At the HSE06 level, Al on the Cu site (AlCu) in cuprite Cu2O (remark: a further charge may be stable) shows a lowest stable charge of 0.00 e.
According to r2SCAN with HSE06 band edges, an interstitial Ti atom (Ti_i) in MgO (remark: a lower state may be missing; a further charge may be stable) has a lowest stable charge of 0.00 e.
According to DD-RSH-CAM, an interstitial Zn atom (Zn_i) in β-Si3N4 (remark: a lower state may be missing; a charge may not be stable; the carriers may be the host's own; this method missed its lab check) has a lowest stable charge of -3 e.
According to r2SCAN with HSE06 band edges, Cr on the Si site (CrSi) in 3C-SiC (remark: this method missed its lab check) has a lowest stable charge of 0.00 e.
According to DD-RSH-CAM, Ta on Ge's site in zinc-blende GeSi (F-43m) has a lowest stable charge of -1 e.
At the HSE06 level, W on the Ga site (WGa) in GaAs (remark: a charge may not be stable) shows a lowest stable charge of -1 e.
According to r2SCAN+rVV10 with HSE06 band edges, an interstitial Ta atom (Ta_i) in gamma-InSe (R3m, No. 160) (remark: a lower state may be missing) has a lowest stable charge of -1 e.
According to r2SCAN with HSE06 band edges, interstitial W in rutile SnO2 (P42/mnm) (remark: a lower state may be missing; a further charge may be stable) has a lowest stable charge of 2 e.